Computed values

With ωB97M-V/SMD//B3LYP-D4 with no outer waters, we obtain for the aqueous conversion of [Y(H2PO4)(H2O)7]²⁺ (square antiprismatic, singlet, ligand bound by 1 phosphoryl O, protonated at phosphoryl O ×2) to [Y(H2PO4)(H2O)8]²⁺ (tricapped trigonal prismatic, singlet, ligand bound by 1 phosphoryl O, protonated at phosphoryl O ×2) (balanced by liquid water; ligand, in any protonation state: phosphate) (remark: not checked against measurements) a standard Gibbs energy change at 25 °C of 11.7 kJ/mol.
Calculations on substitutional Os on the Ga site in IGZO (InGaZnO4) [No. 10] (ordered-cation model, N↑ − N↓ equivalent to 2 μB at q = +1 and 3 μB at q = 0) with HSE06 (remark: a lower electronic state was found; such energies were too low in their lab check) yield a vertical photoionization energy (electron release from charge 0) of 1.48 eV and a vertical emission energy if radiative (hole capture at charge 0) of 1.54 eV.